Crystal	Symmetry	System	Theory	Remark	Result
BaIn	Cmcm	DFT-r2SCAN optimised structure, c0 < a0 < b0	r2SCAN + spin-orbit coupling	-	ballistic-limit conductance per cross-sectional area, current crossing the (111) plane 0.127 ×10¹⁵ S/m²
decomposition of CH₃CH₂CH₃* into CH₃CH₂CH₂* and H* over Si/Ti-terminated TiSi₂(131) in the C54 phase (lattice constants ordered a < b < c)	-	-	optB88-vdW//rev-vdW-DF2	not checked against measurements	surface reaction energy ΔE, each adsorbate in its own cell 0.25 eV
H-terminated Ge(001)-(2×1)	-	band of the scissor of GeH2 bonded to two Ge (2 modes per cell) at the reacting site before the step H* + H* → H2(g) (with both atoms from the first of two neighbouring top atoms that aren't dimerised (GeH-H and GeH-H); each site atom also has an outer H), 2.6 nm² per periodic cell	r2SCAN+rVV10	-	ω_harm (lowest mode of the band) 834 cm^-1; ω_harm (highest mode of the band) 849 cm^-1; harmonic vibrational frequency for an electric field normal to the surface 849 cm^-1; harmonic vibrational frequency (E ∥ surface) 834 cm^-1
MoSi₂	I4/mmm	Ag_Si	PBEsol + defect scattering theory	not checked against measurements; only the initial slope, as a whole at.% may add far less; may not be converged with the cell's size	Δρ0,avg/c in the dilute limit 87.7 μΩ cm per at.%
amorphous InGaZnO_x (In/Ga/Zn molar ratio 10/1/1)	-	In atom (bonded to 5 O at 2.04 to 2.23 Å), defect-free, melt-quenched sample 4	HSE06 on r2SCAN geometries	such values missed their lab check, which had only other elements; a learned potential made the glass	¹¹⁵In quadrupole coupling C_Q (eQV_zz/h) 310 MHz
P₂Ru₂Sr	I4/mmm	crystal structure from r2SCAN	PBEsol + Boltzmann transport with a constant mean free path	the same calculation in r2SCAN missed its lab check	ordinary RH at 295 K (H ∥ a, low-field limit, negative if electron-like) 4.24 ×10⁻¹⁰ m³/C; RH (ordinary, B → 0, B ∥ c, T = 295 K, negative if electron-like) -4.04 ×10⁻¹⁰ m³/C; direction-averaged ordinary low-field Hall coefficient RH at 295 K (negative for electrons) 1.48 ×10⁻¹⁰ m³/C
(0001)-oriented β-Si₃N₄ with surface concentrations of 6.0 × 10¹⁴ NH₂/cm² and 6.0 × 10¹⁴ NH/cm²	-	Al atom (bonded to 2 C and Cl, and to N of the surface) of intact adsorbed AlMe2Cl, θ = 0.67 nm⁻²	HSE06 ΔSCF on r2SCAN+rVV10 geometries	not checked against measurements	Al 2p3/2 binding energy shift relative to Al bonded to 2 C and Cl in gas-phase AlMe2Cl -3.47 eV
amorphous InGaZnO₄ with 6.9 OH groups/nm²	-	surface O atom (bonded to 2 Zn, and to Zr of the adsorbate; accepting an H bond from O; 1.7 Å below the adsorbate-free surface's top heavy atom) beside intact adsorbed ZrCl4, θ = 0.86 nm⁻²	PBEsol ΔSCF on r2SCAN+rVV10 geometries	its lab check passed, but had no case like this; one small patch, and a learned potential made the glass; the surface is metastable, as it has a lower form; a bond of the surface opens	O 1s BE (vs. E_vac of the adsorbate-free surface, one-point calibration to experiment) 534.73 eV; binding energy offset of the oxygen 1s photoemission peak from the substrate's own peak 0.09 eV
indium zinc oxide (amorphous, 1 In per 2 Zn)	-	In atom (bonded to 5 O; 2.43 Å from the defect) at interstitial H (charge -1; as a hydroxyl; nearest metals Zn at 2.4 Å, In at 2.4 Å, In at 2.8 Å, Zn at 3.0 Å and In at 3.0 Å)	r2SCAN	such values missed their lab check, which had only other elements; a learned potential made the glass; it may ionize in a larger cell; metals trap two of the electrons, and in HSE06 such forms are almost never as stable as charge +1	¹¹⁵In quadrupole coupling C_Q (eQV_zz/h) 232 MHz; EFG tensor asymmetry 0.88
a free-standing (101) film of 8 cation layers cut from polar orthorhombic (Pca21) ZrO2	-	polar axis c, at -3% biaxial strain, with 1 × (OH⁻ added on the positive face and H⁺ added on the negative face) per 35 Å² cell	r2SCAN+rVV10	not checked against measurements	interlayer spacing between cation layers 7 and 8 (numbered from the positively polarized surface) 1.721 angstrom
gas-phase dissociation BMe(OH) → B(OH) + CH3	-	-	r2SCAN-D4//ωB97X-D3(BJ)	not checked against measurements	bond cleavage energy at 0 K 2.56 eV
thermal ALD of RuAl on Al-terminated RuAl(100) from RuCp2, then AlH(CH3)2	-	doses: 10 Pa for 2 s then 100 Pa for 10 s, with 5 s purges	a mean-field microkinetic model on rev-vdW-DF2 (worse than guessing on published processes)	this model missed its lab check; the model has no sink for the precursor's carbon, so any that stays limits growth; the cycles deposit an excess of the co-reactant's metal; the co-reactant alone keeps depositing its own metal	net areal density of Al atoms added per cycle at 400 °C 2000 atoms/nm²; net areal density of Ru atoms added per cycle at 400 °C 0.13 atoms/nm²